Calculated properties

PBEsol predicts that the (100) surface of InMnF3 in C2/m (21.6 Å film) (remark: not the ground state) has a max. atomic spin moment ms of 4.286 μB.